{"compound": "cleavage of hydrogen from surface-bound CH₂OH, with HCHO and H both staying adsorbed, on Mo₃Si(110) terminated by silicon", "method": "harmonic transition-state theory on optB88-vdW//rev-vdW-DF2", "remark": "the same calculation in rev-vdW-DF2 missed its lab check on barriers", "log10 k_f(200 °C) in s⁻¹": 6.2, "log10 k_f(300 °C) in s⁻¹": 7.4, "log10 k_f(400 °C) in s⁻¹": 8.2, "log10 of the site-normalized backward rate constant in s⁻¹ at unit coverages, 300 °C": 7.5}
{"compound": "alpha-quartz SiO₂", "system": "Fe in an interstitial position (Feᵢ), total magnetic moment 3 μB for q = +1 and 4 μB for q = 0, metastable configuration at q = 0", "method": "HISS", "remark": "such values missed their lab check", "vertical photoionisation energy for electron release from charge state 0 [eV]": 4.31, "vertical transition energy for radiative hole capture, initial charge state 0 [eV]": 4.67}
{"compound": "In-Zn-O in the amorphous phase (In:Zn at. ratio 1:2)", "system": "Zn atom (neighbours O at 1.91, 1.91 and 1.95 Å; H at 1.83 Å; nearest metal In at 3.00 Å; 1.83 Å from the defect) at an O vacancy holding one H (charge +1; as H on metal; the missing O was bonded to 2 In and 2 Zn; nearest metals Zn at 1.9 Å, In at 2.1 Å, In at 2.3 Å, Zn at 2.9 Å and Zn at 3.5 Å)", "method": "r2SCAN ΔSCF", "remark": "not checked against measurements; a learned potential made the glass; without the cell's charged background, about 0.2 eV higher per unit of positive charge", "ΔE_B(Zn 2p) with respect to the pristine-film Zn average [eV]": 0.38}
{"compound": "In-Ga-O in the amorphous phase (In:Ga at. ratio 3:1)", "system": "O atom (bonded to 3 In; 3.09 Å from the defect) at an O vacancy holding two H (charge 0; as two H on metals; the missing O was bonded to 1 In and 2 Ga; nearest metals Ga at 1.8 Å, In at 2.2 Å, Ga at 2.5 Å, Ga at 2.9 Å and Ga at 3.5 Å)", "method": "DFT-r2SCAN", "remark": "such values missed their lab check; a learned potential made the glass", "C_Q(¹⁷O) [MHz]": 6.29, "quadrupole asymmetry parameter η": 0.49}
{"compound": "low-density a-InGaZnO₄ model with ρ = 4.75 g·cm⁻³", "system": "Ga atom (bonded to 4 O; 3.50 Å from the defect) at interstitial H (charge -1; as H on metal; nearest metals Zn at 1.7 Å, In at 1.9 Å, In at 3.4 Å, Zn at 3.5 Å and Ga at 3.5 Å)", "method": "LAK on r2SCAN geometries", "remark": "such values missed their lab check; a learned potential made the glass; usually not the lowest form at this charge; includes a lasting rearrangement of the glass", "C_Q(⁷¹Ga) [MHz]": -14.5}
{"compound": "single V atom on freestanding monolayer h-BN with a divacancy", "system": "adatom at its binding site", "method": "r2SCAN+rVV10", "Bader charge on the V atom [e]": 1.28, "Hirshfeld spin moment of V [μB]": 2.48, "net magnetic moment (spin) [μB]": 3, "shortest V–N distance d_min [Å]": 1.90, "shortest V–B distance d_min [Å]": 2.32}
{"compound": "gaseous OF", "system": "name: oxygen monofluoride", "method": "B2GP-PLYP-D3(BJ)//ωB97X-D3(BJ)", "adiabatic ionization energy (AIE) [eV]": 12.68, "adiabatic electron affinity (EA_a) [eV]": 2.21}
{"compound": "the aqueous equilibrium [Ru(HO2)2(H2O)4]⁺ + HO2⁻ ⇌ [Ru(HO2)3(H2O)3] + H2O", "system": "ligand, in any protonation state: peroxide", "method": "r2SCAN-D4/SMD//B3LYP-D4 with 12 explicit outer waters", "remark": "the same calculation in ωB97M-V/SMD missed its lab check; the method's mean absolute error on like measurements is 1.9 log units", "base-10 logarithm of the binding constant K at 25 °C": 7.3}
{"compound": "a free-standing (110) film of 2 cation layers cut from tetragonal (P42/nmc) ZrO2", "system": "indexed on a 3.6 × 3.6 × 5.2 Å cell, bare, held to its symmetry", "method": "PBEsol on r2SCAN+rVV10 geometries", "remark": "not checked against measurements", "relative energy of the parent bulk polymorph, referenced to bulk monoclinic P21/c [meV per cation]": 78.7}
{"compound": "gaseous PdH(acac)⁻", "system": "doublet, anion of: (acetylacetonato)hydridopalladium", "method": "ωB97X-D3(BJ)", "center–ligand internuclear distance R(Pd–H) [Å]": 1.607, "center-to-ligand d_min(Pd–O) [Å]": 2.191, "longest Pd–O distance from the central atom to a ligand [Å]": 2.322, "minimum bond angle θ(H–Pd–O) [°]": 103, "widest angle at palladium between Pd–H and Pd–O bonds [°]": 173, "bond angle ∠(O–Pd–O) [°]": 84}
{"compound": "adsorbate-free Mo(110)", "system": "C atom (bonded to 2 C and N, and to Mo of the surface; C-C 1.41 to 1.45 Å, C-N 1.43 Å, C-surface Mo 2.47 Å) of intact adsorbed benzotriazole, adsorption density 0.89 nm⁻²", "method": "r2SCAN ΔSCF on r2SCAN+rVV10 geometries", "remark": "its lab check passed, but had no case like this", "C 1s BE (vs. E_F, one-point calibration to experiment) [eV]": 285.72}
{"compound": "alpha-GaN", "system": "F–Al defect pair (F_N–Al_Ga), charge-state-specific ground-state geometry", "method": "DD-r2SCAN", "remark": "not checked against measurements", "minimum principal component of the elastic dipole tensor for q = 0 (positive = expansive) [eV]": -4.9, "intermediate eigenvalue of the elastic dipole tensor in charge state 0 (positive for lattice expansion) [eV]": 5.4, "elastic dipole tensor, max. principal value (q = 0, > 0 for expansion) [eV]": 13.6}
{"compound": "In-Ga-O in the amorphous phase (In:Ga at. ratio 1:1)", "system": "Ga atom (bonded to 5 O; 2.91 Å from the defect) at interstitial H (charge -1; as a hydroxyl; nearest metals In at 2.7 Å, In at 2.7 Å, Ga at 2.9 Å, In at 3.0 Å and In at 3.0 Å)", "method": "HSE06 on r2SCAN geometries", "remark": "such values missed their lab check; a learned potential made the glass; metals trap two of the electrons, and in HSE06 such forms are almost never as stable as charge +1", "C_Q(⁷¹Ga) [MHz]": 20.8}
{"compound": "Si", "space_group": "Fd-3m", "system": "S substituting for Si at an intrinsic stacking fault (ISF) on (111), q = 0, with respect to the same defect in the bulk", "method": "HSE06 on r2SCAN geometries (VASP)", "remark": "not checked against measurements", "site energy ΔE in a hexagonal (ABA) stacking environment, 0.4 Å from the central plane of the planar defect [eV]": -0.186, "site energy ΔE in a hexagonal (ABA) stacking environment, 2.8 Å from the central plane of the planar defect [eV]": 0.051}
{"compound": "Nb,N-codoped t-HfO₂ (P42/nmc) with 12.5% Nb on the cation sublattice and 6.25% N on the anion sublattice", "system": "unstressed, disorder represented by a single Hf₂₈Nb₄O₆₀N₄ quasirandom cell", "method": "r2SCAN+rVV10", "remark": "this method missed its lab check", "ΔE relative to the polar Pca2_1 phase [meV per formula unit]": 63.1}
{"compound": "dissociative attachment process e + YOCl → O + YCl⁻ in the gas phase", "method": "PBE0-D3(BJ)//ωB97X-D3(BJ)", "remark": "not checked against measurements", "thermochemical threshold E_th(0 K) [eV]": 5.89}
{"compound": "NiSi", "space_group": "Pnma", "system": "Ni-site Nb (Nb_Ni)", "method": "DFT-PBEsol", "remark": "not checked against measurements", "formation energy above that of the most favorable Nb site, at the Ni-rich extreme where the formation energy of a native defect falls to zero [eV]": 1.28, "formation energy above that of the most favorable Nb site, at the Si-rich extreme where the formation energy of a native defect falls to zero [eV]": 0.00, "defect formation energy relative to the lowest-energy Nb site, with chemical potentials halfway between their extremes [eV]": 0.00}
{"compound": "OH-covered Cu₂O(100) (5.6 bridging OH per nm²), a model for native Cu oxide", "system": "reaction WF6 → WF5* + F* (with one of the surface's OH pulled off it and onto the W in the product's settled form, so that the unit has no bond to the surface), surface cell area 1.43 nm², p = 10 Pa", "method": "transition-state theory on optB88-vdW//r2SCAN+rVV10", "remark": "r2SCAN+rVV10 missed its lab check on sticking probabilities; a lower path may exist; with estimated vibrations", "log10(k/s⁻¹) from the adsorbed state at 250 °C": 6.2}
{"compound": "Ga dangling bond (backed by three N) with Si in place of the Ga near the interface of Si3N4 on the polar faces of GaN", "system": "at a depth of 0.6 Å in GaN, measured from interface 1 between its Ga face (0001) and Si₃N₄", "method": "TASK", "remark": "one site in one model; the same calculation in HSE06 missed its lab check", "thermodynamic charge transition level ε(+1/0) referenced to the GaN valence band maximum [eV]": 1.99}
{"compound": "H₂O₂* dissociation to 2 OH* on the Rh(111) surface covered with 6.0 CH₃C per nm²", "system": "surface cell area 1.01 nm²", "method": "harmonic transition-state theory on RPBE//rev-vdW-DF2", "remark": "any barrier to entering the layer is left out", "log10 of the reactive sticking probability at 300 °C, assuming no blocking by the layer": -5.3}
{"compound": "substitutional C on the P site in freestanding single-layer black phosphorus", "method": "DFT-HSE06", "remark": "such sites, shapes and spins missed their lab check", "spin magnetic moment per supercell, charge state +1 [μB]": 0.0, "d_NN(C–P), q = +1 [Å]": 1.76, "net Bader charge of C in the +1 charge state [e]": -1.92, "spin magnetic moment per supercell, charge state 0 [μB]": 1, "d_NN(C–P), q = 0 [Å]": 1.78, "net Bader charge of C in the 0 charge state [e]": -1.89}
{"compound": "1T-HfS₂", "space_group": "P-3m1", "system": "Hf-site As (As_Hf)", "method": "DD-RSH-CAM", "remark": "may be too shallow; a less sure level; this method missed its lab check on levels", "300 K emission peak width (FWHM) for capture of a CBM electron by the 0 charge state [eV]": 0.35}
{"compound": "beta-Si₃N₄", "system": "N-site S (S_N), N site, CN = 3 (Si), d_avg = 1.74 Å, M = 1 μB (q = -2), 0 μB (q = -3), metastable at q = -3", "method": "DFT-HSE06", "remark": "it has rearranged away from the named sites; one charge is never the lowest (negative U); such values missed their lab check", "full width at half maximum of the emission band at 0 K for hole capture at charge -3 [eV]": 0.55}
{"compound": "pseudomorphic niobium on vanadium (100)", "system": "2-layer film", "method": "r2SCAN+rVV10", "remark": "the slab's magnetism may be an artefact", "work function Φ [eV]": 4.41, "nearest-neighbour distance between first-layer atoms and substrate V atoms [Å]": 2.52, "Bader partial charge per atom in the first layer [e]": 0.00, "top-layer spin magnetic moment per atom (Hirshfeld, absolute value) [μB]": 0.00, "d-band center of the top layer relative to the Fermi level [eV]": 0.66}